We ran SevenNet-l3i5 (machine-learned potential) on TaNbC2 in P-6m2 (+1.6% biaxial strain in the (0001) plane, other dimensions held) and found that its lowest optical phonon at the zone centre (negative if imaginary) is 140.8 cm⁻¹.